Simulation summary

DFT-r2SCAN run on Sn12Ga4K4Ge7 [P-43n, #218] finished: heat of formation = -0.18 eV atom⁻¹
DFT-r2SCAN run on Re8WC [R3m, #160] finished: heat of formation = 0.10 eV atom⁻¹